Simulation summary

Crystal & Symmetry & System & Functional & Remark & Result \\
\hline
ZnInGaO4 & R3m & sodium replacing gallium (Na_Ga), ordered host, defect charge -2, defect density 1E20/cm³, carrier scattering of phonons omitted, direction-averaged & r2SCAN + T-matrix and Boltzmann transport & this method missed its lab check on dopants that give free carriers; the defect's scattering is probably a little low; the real, disordered material conducts heat much less well & lattice thermal conductivity at 300 K (free paths limited by boundaries to 20 nm) 5.12 W/(m K); lattice thermal conductivity at 300 K (free paths limited by boundaries to 100 nm) 8.81 W/(m K); lattice thermal conductivity at 300 K (free paths limited by boundaries to 1000 nm) 14.7 W/(m K) \\
C & Fd-3m & substitutional silver impurity (Ag_C), neutral defect with 3 unpaired electrons & r2SCAN + T-matrix and Boltzmann transport & this method missed its lab check; leaves out scattering by the defect's spin or reorientation; rough, as it's largely extrapolated to long waves & lattice thermal conductivity at 300 K (1e21 defects/cm³) 118 W/(m K) \\
4H-SiC & P63mc & tungsten replacing carbon (W_C), 4H polytype, C(h) site, neutral, W relaxed off-site into an interstitial-vacancy-like configuration, defect concentration 1×10²⁰ cm⁻³, directionally averaged & HSE06 (partly with r2SCAN force constants) + T-matrix and Boltzmann transport & the same calculation in r2SCAN missed its lab check; from a small supercell, whose images affect the defect strongly & lattice thermal conductivity at 300 K (free paths limited by boundaries to 20 nm) 20.9 W/(m K); lattice thermal conductivity at 300 K (free paths limited by boundaries to 100 nm) 36.6 W/(m K); lattice thermal conductivity at 300 K (free paths limited by boundaries to 1000 nm) 52.0 W/(m K) \\
bromellite (BeO) & - & fluorine interstitial (F_i), q = -1, w/o free-carrier scattering, directional avg. & r2SCAN + T-matrix and Boltzmann transport & this method missed its lab check on dopants that give free carriers; the defect's scattering is probably a little low & lattice thermal conductivity at 300 K (1e17 defects/cm³) 353 W/(m K); lattice thermal conductivity at 300 K (1e18 defects/cm³) 346 W/(m K); lattice thermal conductivity at 300 K (1e19 defects/cm³) 291 W/(m K); lattice thermal conductivity at 300 K (1e20 defects/cm³) 141 W/(m K); lattice thermal conductivity at 300 K (1e21 defects/cm³) 44.2 W/(m K) \\